{"compound": "lanthanum monoxide", "space_group": "I-43m", "system": "(001)-oriented surface, film thickness 11.1 Å", "method": "HSEsol", "mean density of states in a window of roughly ±0.2 eV centred on E_F [states/eV per atom]": 0.389}